At the DFT (r2SCAN) level, the Ti-Ir-Co-Al compound Ti3Ir2CoAl3 in #189 shows a lattice parameter a of 7.125 Å, a c-axis lattice parameter of 2.994 Å, a mass density of 8.426 g/cc and an average nearest-neighbour interatomic distance of 2.554 Å.